Simulation summary

Q: What does r2SCAN+rVV10 give for AsBa₄BrTe₂ (R-3m, rhombohedral)?
A: The V/N is 41.2 Å^3/atom.

Task: estimate the HSE result for omeiite (As₂Os).
Answer: theoretical E_gap 1.28 eV
When it is measured, the optical gap is 0.9 eV (298 K, diffuse reflectance).